1. gas-phase protolysis CuCl + (CH3)3CNH2 → Cu((CH3)3CNH) + HCl: collision-limit rate theory on ωB97M-V//ωB97X-D3(BJ) (remark: this method missed its lab check on rates; no saddle was found, and the real rate may be far lower; the pair may be trapped as a complex) log10 of an upper bound on the rate constant in cm³ molecule⁻¹ s⁻¹ (100 °C, high-pressure limit) -29.3, log10 of an upper bound on the rate constant in cm³ molecule⁻¹ s⁻¹ (200 °C, high-pressure limit) -25.1, log10 of an upper bound on the rate constant in cm³ molecule⁻¹ s⁻¹ (300 °C, high-pressure limit) -22.4, log10 of an upper bound on the rate constant in cm³ molecule⁻¹ s⁻¹ (400 °C, high-pressure limit) -20.4
2. the gas-phase protolysis HfF4 + CH3OH → Hf(CH3O)F3 + HF: collision-limit rate theory on CCSD(T)//ωB97X-D3(BJ) (remark: the same calculation in ωB97M-V missed its lab check on rates; no saddle was found, and the real rate may be far lower) log10 of an upper bound on the rate constant in cm³ molecule⁻¹ s⁻¹ (100 °C, high-pressure limit) -13.0, log10 of an upper bound on the rate constant in cm³ molecule⁻¹ s⁻¹ (200 °C, high-pressure limit) -12.3, log10 of an upper bound on the rate constant in cm³ molecule⁻¹ s⁻¹ (300 °C, high-pressure limit) -11.8, log10 of an upper bound on the rate constant in cm³ molecule⁻¹ s⁻¹ (400 °C, high-pressure limit) -11.5
3. gas-phase ligand exchange between HfI4 and AlCl3 to form HfClI3 and AlCl2I: collision-limit rate theory on CCSD(T)//ωB97X-D3(BJ) (remark: not checked against measurements; no saddle was found, and the real rate may be far lower) log10 of an upper bound on the rate constant in cm³ molecule⁻¹ s⁻¹ (100 °C, high-pressure limit) -9.7, log10 of an upper bound on the rate constant in cm³ molecule⁻¹ s⁻¹ (200 °C, high-pressure limit) -9.7, log10 of an upper bound on the rate constant in cm³ molecule⁻¹ s⁻¹ (300 °C, high-pressure limit) -9.6, log10 of an upper bound on the rate constant in cm³ molecule⁻¹ s⁻¹ (400 °C, high-pressure limit) -9.6
4. gas-phase protolysis Ti(N(CH3)2)3Cp + HCl → Ti(N(CH3)2)2CpCl + HN(CH3)2: collision theory for hard spheres 5 Å across (remark: not checked against measurements; no saddle was found, and the real rate may be far lower; a second search found a slower path, over a saddle) log10 of an upper bound on the rate constant in cm³ molecule⁻¹ s⁻¹ (100 °C, high-pressure limit) -9.4, log10 of an upper bound on the rate constant in cm³ molecule⁻¹ s⁻¹ (200 °C, high-pressure limit) -9.4, log10 of an upper bound on the rate constant in cm³ molecule⁻¹ s⁻¹ (300 °C, high-pressure limit) -9.3, log10 of an upper bound on the rate constant in cm³ molecule⁻¹ s⁻¹ (400 °C, high-pressure limit) -9.3
5. gas-phase ligand exchange between ZrF4 and AlH3 to form ZrHF3 and AlH2F: collision-limit rate theory on ωB97M-V//ωB97X-D3(BJ) (remark: not checked against measurements; no saddle was found, and the real rate may be far lower; the pair may be trapped as a complex) log10 of an upper bound on the rate constant in cm³ molecule⁻¹ s⁻¹ (100 °C, high-pressure limit) -12.4, log10 of an upper bound on the rate constant in cm³ molecule⁻¹ s⁻¹ (200 °C, high-pressure limit) -11.4, log10 of an upper bound on the rate constant in cm³ molecule⁻¹ s⁻¹ (300 °C, high-pressure limit) -10.8, log10 of an upper bound on the rate constant in cm³ molecule⁻¹ s⁻¹ (400 °C, high-pressure limit) -10.4
6. gas-phase ligand exchange between RhCl(PF3)2 and BH3 to form RhH(PF3)2 and BH2Cl: collision-limit rate theory on ωB97M-V//ωB97X-D3(BJ) (remark: not checked against measurements; no saddle was found, and the real rate may be far lower; the pair may be trapped as a complex) log10 of an upper bound on the rate constant in cm³ molecule⁻¹ s⁻¹ (100 °C, high-pressure limit) -9.2, log10 of an upper bound on the rate constant in cm³ molecule⁻¹ s⁻¹ (200 °C, high-pressure limit) -9.2, log10 of an upper bound on the rate constant in cm³ molecule⁻¹ s⁻¹ (300 °C, high-pressure limit) -9.1, log10 of an upper bound on the rate constant in cm³ molecule⁻¹ s⁻¹ (400 °C, high-pressure limit) -9.1
7. gas-phase ligand exchange between CoCl2 and Al(CH3)3 to form Co(CH3)Cl and Al(CH3)2Cl: collision-limit rate theory on r2SCAN-D4//ωB97X-D3(BJ) (remark: not checked against measurements; no saddle was found, and the real rate may be far lower; the pair may be trapped as a complex) log10 of an upper bound on the rate constant in cm³ molecule⁻¹ s⁻¹ (100 °C, high-pressure limit) -9.5, log10 of an upper bound on the rate constant in cm³ molecule⁻¹ s⁻¹ (200 °C, high-pressure limit) -9.5, log10 of an upper bound on the rate constant in cm³ molecule⁻¹ s⁻¹ (300 °C, high-pressure limit) -9.4, log10 of an upper bound on the rate constant in cm³ molecule⁻¹ s⁻¹ (400 °C, high-pressure limit) -9.4
8. the gas-phase ligand exchange MoO2I2 + AlH3 → MoH(O)2I + AlH2I: collision theory for hard spheres 5 Å across (remark: not checked against measurements; no saddle was found, and the real rate may be far lower; one step's saddle wasn't found in DFT; the pair may be trapped as a complex) log10 of an upper bound on the rate constant in cm³ molecule⁻¹ s⁻¹ (100 °C, high-pressure limit) -9.4, log10 of an upper bound on the rate constant in cm³ molecule⁻¹ s⁻¹ (200 °C, high-pressure limit) -9.3, log10 of an upper bound on the rate constant in cm³ molecule⁻¹ s⁻¹ (300 °C, high-pressure limit) -9.3, log10 of an upper bound on the rate constant in cm³ molecule⁻¹ s⁻¹ (400 °C, high-pressure limit) -9.3
9. gas-phase oxidative addition CoCp(CO) + SiH2Cl2 → Co(SiH2Cl)CpCl(CO): collision-limit rate theory on r2SCAN-D4//ωB97X-D3(BJ) (remark: the same calculation in ωB97M-V missed its lab check on rates; no saddle was found, and the real rate may be far lower; needs a change of spin, so may be far slower; may be far slower at low pressure) log10 of an upper bound on the rate constant in cm³ molecule⁻¹ s⁻¹ (100 °C, singlet path, high-pressure limit) -9.5, log10 of an upper bound on the rate constant in cm³ molecule⁻¹ s⁻¹ (200 °C, singlet path, high-pressure limit) -9.5, log10 of an upper bound on the rate constant in cm³ molecule⁻¹ s⁻¹ (300 °C, singlet path, high-pressure limit) -9.6, log10 of an upper bound on the rate constant in cm³ molecule⁻¹ s⁻¹ (400 °C, singlet path, high-pressure limit) -10.0
10. gas-phase ligand exchange between ZrF4 and Al(CH3)2Cl to form ZrClF3 and Al(CH3)2F: collision-limit rate theory on PW6B95-D3(BJ)//ωB97X-D3(BJ) (remark: not checked against measurements; no saddle was found, and the real rate may be far lower; the pair may be trapped as a complex) log10 of an upper bound on the rate constant in cm³ molecule⁻¹ s⁻¹ (100 °C, high-pressure limit) -9.6, log10 of an upper bound on the rate constant in cm³ molecule⁻¹ s⁻¹ (200 °C, high-pressure limit) -9.5, log10 of an upper bound on the rate constant in cm³ molecule⁻¹ s⁻¹ (300 °C, high-pressure limit) -9.5, log10 of an upper bound on the rate constant in cm³ molecule⁻¹ s⁻¹ (400 °C, high-pressure limit) -9.5
11. gas-phase formation of Cu(NH2NH) and HI from CuI and N2H4 by protonolysis: collision-limit rate theory on ωB97M-V//ωB97X-D3(BJ) (remark: this method missed its lab check on rates; no saddle was found, and the real rate may be far lower; the pair may be trapped as a complex) log10 of an upper bound on the rate constant in cm³ molecule⁻¹ s⁻¹ (100 °C, high-pressure limit) -35.7, log10 of an upper bound on the rate constant in cm³ molecule⁻¹ s⁻¹ (200 °C, high-pressure limit) -30.1, log10 of an upper bound on the rate constant in cm³ molecule⁻¹ s⁻¹ (300 °C, high-pressure limit) -26.3, log10 of an upper bound on the rate constant in cm³ molecule⁻¹ s⁻¹ (400 °C, high-pressure limit) -23.7
12. gas-phase ligand exchange between MoCl5 and AlI3 to form MoCl4I and AlClI2: collision theory for hard spheres 5 Å across (remark: not checked against measurements; no saddle was found, and the real rate may be far lower) log10 of an upper bound on the rate constant in cm³ molecule⁻¹ s⁻¹ (100 °C, high-pressure limit) -9.8, log10 of an upper bound on the rate constant in cm³ molecule⁻¹ s⁻¹ (200 °C, high-pressure limit) -9.7, log10 of an upper bound on the rate constant in cm³ molecule⁻¹ s⁻¹ (300 °C, high-pressure limit) -9.7, log10 of an upper bound on the rate constant in cm³ molecule⁻¹ s⁻¹ (400 °C, high-pressure limit) -9.6